DFT results

## CaNbRu2 (#123)
r2SCAN results
states at the Fermi level per eV per atom of its element (Ca 3d): 0.17
states at the Fermi level per eV per atom of its element (Nb 4d): 0.22
states at the Fermi level per eV per atom of its element (Ru 4d): 0.35

## Mg5PdAu2Sn2 (P4/mbm)
r2SCAN results
states at the Fermi level per eV per atom of its element (Pd 4d): 0.090
states at the Fermi level per eV per atom of its element (Au 5d): 0.050
states at the Fermi level per eV per atom of its element (Sn 5s): 0.052
states at the Fermi level per eV per atom of its element (Sn 5p): 0.59

## VMo3 (#225)
r2SCAN results
states at the Fermi level per eV per atom of its element (V 3d): 0.50
states at the Fermi level per eV per atom of its element (Mo 4d): 0.38

## Ba2FeRhO6 (#225)
r2SCAN+U results
states at the Fermi level per eV per atom of its element (Ba 5d): 0.047
states at the Fermi level per eV per atom of its element (Fe 3d): 0.13
states at the Fermi level per eV per atom of its element (Rh 4d): 1.25
states at the Fermi level per eV per atom of its element (O 2p): 0.21

## Ca3Pd8Ag (#160)
r2SCAN results
states at the Fermi level per eV per atom of its element (Ca 3d): 0.16
states at the Fermi level per eV per atom of its element (Pd 4d): 0.57
states at the Fermi level per eV per atom of its element (Ag 4d): 0.019

## Y6AgSe4 (#63)
r2SCAN+rVV10 results
states at the Fermi level per eV per atom of its element (Ag 4d): 0.084
states at the Fermi level per eV per atom of its element (Y 4d): 0.83
states at the Fermi level per eV per atom of its element (Se 4p): 0.080

## MnNiAs (#216)
r2SCAN results
states at the Fermi level per eV per atom of its element (Mn 3d): 0.19
states at the Fermi level per eV per atom of its element (Ni 3d): 0.29
states at the Fermi level per eV per atom of its element (As 4s): 0.033
states at the Fermi level per eV per atom of its element (As 4p): 0.26

## Y4Al (#87)
r2SCAN results
states at the Fermi level per eV per atom of its element (Y 4d): 0.75
states at the Fermi level per eV per atom of its element (Al 3p): 0.33

## LaMgIrZn2 (#44)
r2SCAN results
states at the Fermi level per eV per atom of its element (La 5d): 0.62
states at the Fermi level per eV per atom of its element (La 4f): 0.095
states at the Fermi level per eV per atom of its element (Ir 5d): 0.33
states at the Fermi level per eV per atom of its element (Zn 3d): 0.008

## MgZrNiIr (#216)
r2SCAN results
states at the Fermi level per eV per atom of its element (Zr 4d): 0.59
states at the Fermi level per eV per atom of its element (Ni 3d): 0.71
states at the Fermi level per eV per atom of its element (Ir 5d): 0.38

## Y2Sn (#189)
r2SCAN results
states at the Fermi level per eV per atom of its element (Y 4d): 0.44
states at the Fermi level per eV per atom of its element (Sn 5s): 0.010
states at the Fermi level per eV per atom of its element (Sn 5p): 0.11

## BaPd2GeAs (I4/mmm)
r2SCAN results
states at the Fermi level per eV per atom of its element (Ba 5d): 0.32
states at the Fermi level per eV per atom of its element (Pd 4d): 0.24
states at the Fermi level per eV per atom of its element (Ge 4s): 0.062
states at the Fermi level per eV per atom of its element (Ge 4p): 0.54
states at the Fermi level per eV per atom of its element (As 4s): 0.019
states at the Fermi level per eV per atom of its element (As 4p): 0.35

## Ca8MgAu2 (C2/m)
r2SCAN results
states at the Fermi level per eV per atom of its element (Ca 3d): 0.57
states at the Fermi level per eV per atom of its element (Au 5d): 0.032

## YCoGa4 (Pmma)
r2SCAN results
states at the Fermi level per eV per atom of its element (Y 4d): 0.45
states at the Fermi level per eV per atom of its element (Co 3d): 0.50
states at the Fermi level per eV per atom of its element (Ga 4s): 0.026
states at the Fermi level per eV per atom of its element (Ga 4p): 0.11

## SrCaCuSe3 (#63)
r2SCAN+rVV10 results
states at the Fermi level per eV per atom of its element (Sr 4d): 0.11
states at the Fermi level per eV per atom of its element (Ca 3d): 0.14
states at the Fermi level per eV per atom of its element (Cu 3d): 0.97
states at the Fermi level per eV per atom of its element (Se 4p): 0.88

## Ti5Mn3 (#123)
r2SCAN results
states at the Fermi level per eV per atom of its element (Ti 3d): 0.51
states at the Fermi level per eV per atom of its element (Mn 3d): 0.72